With DD-RSH-CAM, we obtain for the Li_Mg defect in BaCaMgSbP (Cmc2₁) an E(0/−1) - E_VBM of 0.04 eV and an E_CBM - E(0/−1) of 1.39 eV.
With r2SCAN meta-GGA, we obtain for Ba₂V₃O₉ (P2₁) a net spin moment of 0.00 μ_B/atom.
With r2SCAN meta-GGA, we obtain for the DyOs₂Si₂(001) surface (I4/mmm) (terminated by a half layer of Dy, with Si beneath) a mean of the two principal surface stresses (tension positive) of -0.5 N/m.
With r2SCAN meta-GGA, we obtain for the V_P⁰ defect in BaGe₂P₂ (P4₂mc) (P-rich growth conditions) a ΔE_f without atomic relaxation of 2.11 eV and a change in net magnetisation of 1 μB.
With r2SCAN meta-GGA, we obtain for the LaAl₂Ge₂(0001) surface (P-3m1) (Al-terminated, with Ge beneath) a surface energy γ of 0.83 J/m^2.
With r2SCAN with HSE06 band edges, we obtain for the Si_Be defect in Na₂BeSiO₄ (P2₁/c) (remark: further charges may be stable) a zero-phonon transition energy for hole capture by the q = 0 defect of 4.44 eV, a d_FC (hole capture, initial charge state 0) of 2.51 eV, a mean phonon energy of the q → q + 1 hole-capture transition with q = 0 of 59 meV, a classical barrier ΔE_b for non-radiative hole capture in the 0 charge state of 0.37 eV, a peak emission energy E_em for hole capture at charge 0 (if radiative) of 1.93 eV and an emission FWHM at room temperature for hole capture in charge state 0 of 1.00 eV.
With r2SCAN meta-GGA, we obtain for the (101) surface of RbNa2NiO2 (I4/mmm) (ending in half a plane of Rb over Na, from the bulk band edges) (remark: The ionisation energy lies outside the usual range, so it may be wrong) an electron affinity χ of 0.19 eV.
Calculations on a (211)-oriented surface of Mn (manganese) (I-43m) (terminated by Mn (out of 6 Mn), with Mn beneath) with r2SCAN meta-GGA yield a workfunction of 3.83 eV. Experimentally, Mn (I-43m) has a work function of 4 eV (value at 0 K).